DFT results

* 2H-molybdenum disulfide, pair made of selenium incorporated on the sulfur sublattice and rhenium incorporated on the molybdenum sublattice, 2H polytype, at the measured lattice, charge +1, atom: Re with 5 S at 2.38 Å and 1 Se at 2.50 Å, part of the defect: r2SCAN ΔSCF (remark: such values missed their lab check, which had only other elements; the frozen core may make Re's shifts too large) core-level Re 4f binding-energy shift (relative to Re on Mo's site at charge +1) -0.09 eV, initial-state part of the Re 4f shift (relative to Re on Mo's site at charge +1) -0.08 eV, final-state (screening) part of the Re 4f shift (relative to Re on Mo's site at charge +1) -0.01 eV